Formula	Space group	Case	Method	Remark	Result
In2AuPd(110)	Fm-3m	film thickness 4.7 Å	TM	doubtful	density of states within about 0.2 eV of the Fermi level 0.353 states/eV per atom
GaAuMg2Se4(100)	I-42m	film thickness 11.9 Å	r2SCAN	-	electron affinity 4.62 eV
Zn3Cd3Mg2S8	Pm	neutral interstitial fluorine, 32-atom supercell, referenced to the pure elements	TM	doubtful: it includes the strain energy of another functional's geometry	defect formation energy -2.45 eV
Zn2SrBaO4	Amm2	-	MS1	doubtful: the cell and its end members may not have kept one structure	energy of mixing from BaZnO2 and SrZnO2 in the Cmcm structure 8.128 meV/atom
HgTl2SiSe4	I-42m	-	HSE06	-	computed widest gap near the Fermi level 1.459 eV; computed gap between filled and empty levels 1.459 eV
Nb2Ta2C3(10-11)	R-3m	film thickness 10.7 Å	r2SCAN+SOC	doubtful: it includes the strain energy of another functional's geometry	surface energy 3.03 J/m²
Co3RhMn4(100)	I4/mmm	film thickness 10.1 Å	r2SCAN+rVV10	-	computed band gap 0.00 eV
Sr4ZnIn	P4/mmm	neutral Sr vacancy (13-fold site), 24-atom cell, from the pure elements	PBEsol	-	defect formation energy 1.55 eV